Simulation summary

[optB88-vdW//r2SCAN+rVV10] amorphous MoO3 with 4.1 OH per nm² (a model of molybdenum's native oxide), carrying the product of O-H* + MoO2Br2 → O-MoO2Br* + HBr, reaction MoO2Br* + H2 → MoHOBr(OH)*, 1.46 nm² cell (remark: not checked against measurements; from a constrained structure, not a true saddle; one patch of a glass that a learned potential made; the precursor's own reaction is doubtful; the reference surface relaxed to a lower form): transition-state energy relative to the separated reactants = 1.84 eV
[optB88-vdW//r2SCAN+rVV10] bare platinum(111), reaction Ru(chd)(CO)3 → Ru(chd)(CO)2* + CO* (Ru(chd)(CO)3 = tricarbonyl(1,3-cyclohexadiene)ruthenium), 1.07 nm² supercell (remark: r2SCAN+rVV10 missed its lab check on barriers; a higher saddle may lie on the way; an unconfirmed saddle; its electronic state is in doubt): transition-state energy relative to the separated reactants = -2.37 eV
[optB88-vdW//r2SCAN+rVV10] amorphous HfO2 with 6.7 OH per nm², reaction O-H* + HfCp(OMe)3 → O-Hf(C5H5)(OMe)2* + MeOH (HfCp(OMe)3 = (cyclopentadienyl)trimethoxohafnium) at a full inhibitor layer of acetic acid (bound by AcOH + OH* → C2H3O2* + H2O; 6.7 per nm²), less one molecule per cell,, 1.19 nm² cell (remark: not checked against measurements; a spectator ligand has slipped on or left its metal; an unconfirmed saddle; one patch of a glass that a learned potential made; other bonds change too): transition-state energy relative to the separated reactants = -0.28 eV, surface reaction barrier starting from the adsorbed state = 0.70 eV, change in transition-state energy due to the inhibitor (inhibited − uninhibited, most favorable site on each) = 1.58 eV
[optB88-vdW//r2SCAN+rVV10] bare molybdenum(110), reaction AlCl3 → AlCl* + Cl* + Cl* at a full inhibitor layer of aniline (bound by aniline → C6H6N* + ½ H2; 2.6 per nm²), less one molecule per cell,, 1.54 nm² supercell (remark: not checked against measurements): transition-state energy relative to the separated reactants = -2.70 eV, surface reaction barrier starting from the adsorbed state = 0.37 eV, ΔE_rxn (separated reactants → adsorbed products) = -2.83 eV